Crystal & Symmetry & Case & measured & Method & Result \\
\hline
ScAlO$_{3}$ (scandium orthoaluminate) & No. 160 & - & ScAlO3 (perovskite, Pnma): density 4.28 g/cm³ & r2SCAN & ρ$_{calc}$ 3.84 g cm⁻³; formation energy with respect to competing phases 49 meV atom⁻¹; atomisation energy per atom 6.76 eV per atom \\
Sc$_{8}$C$_{3}$P$_{4}$(10$\bar{1}$1) surface & No. 166 & - & - & r2SCAN & γ$_{surf}$ 1.11 J/m2 \\
BaGeN2 & Cmce & - & - & HSE06 & calculated E$_{g}$^dir 3.41 eV \\
Ti$_{2}$Si$_{2}$O$_{7}$ & No. 12 & - & - & r2SCAN+U & total magnetic moment per atom 0.00 Bohr magnetons per atom \\
CaTiSiO5 & C2/c & - & refractive index 1.93 (titanite, at 589 nm, middle principal value); CaTiSiO5 (titanite (sphene), P21/c): size of the birefringence 0.13 (single crystal) & an independent-particle absorption spectrum (r2SCAN, shifted to HSE06's gap) & calculated absorption onset relative to the band gap 0.12 eV; birefringence value (Δn) at λ = 589 nm 0.181; real part of the complex refractive index at 589 nm 1.98 \\
HfSnO$_{3}$ & No. 148 & temperature: 300 & - & Boltzmann equation in r2SCAN+rVV10 & isotropically averaged lattice contribution to the thermal conductivity at 300 K (vdW-corrected r2SCAN) 10.0 W/m-K; average phonon linewidth-to-frequency ratio at 300 K from the Boltzmann transport equation with r2SCAN 1.80 %; proportion of κ$_{L}$ due to wave-like phonon tunnelling at 300 K (Boltzmann equation, r2SCAN) 2.00 % \\
YScTe$_{3}$Se & No. 2 & temperature: 600, bands: hse06, carriers: electrons, doping: 19 & - & phonons at Γ and the response to a field (r2SCAN) & low-frequency dielectric constant used as input to AMSET 23.9; effective polar optical phonon energy 23 meV \\
Bi$_{7}$Pt$_{10}$O$_{24}$ & No. 1 & - & - & a learned potential, on a structure that the potential relaxed and DFT didn't & energy of formation ΔE$_{f}$ from a machine-learned interatomic potential at the geometry optimized with that potential rather than DFT -0.792 eV per atom; machine-learned force field energy above the hull of competing phases (MLFF-optimised geometry, not optimised by DFT) 61 meV atom⁻¹ \\
Mn$_{2}$ZnAl$_{6}$Sb$_{6}$Te$_{3}$ & No. 146 & gap: HSE06, wavelength: 248, thickness: 500 & - & r2SCAN+rVV10 with independent particles and HSE06's gap & variation of the optical absorption onset with polarisation 0.12 eV; linear absorption coefficient at a wavelength of 248 nm 138.48 per μm; photovoltaic efficiency limit for an absorber thickness of 500 nm 14.5 %; independent-particle electronic dielectric constant 8.86 \\
Ag$_{2}$CdGeTe$_{4}$ & No. 7 & - & - & r2SCAN & shear elastic modulus 14 GPa; E 38 GPa \\
Cu$_{2}$WSe$_{4}$ (copper tungsten selenide) & No. 121 & temperature: 600, bands: hse06, carriers: holes, doping: 19 & - & strained cells' levels (r2SCAN, without spin-orbit coupling) & valence-band deformation potential 1.1 eV \\
Sc$_{3}$ZrAu$_{4}$ & No. 229 & - & - & revTPSS & calculated band-gap energy 0.00 eV \\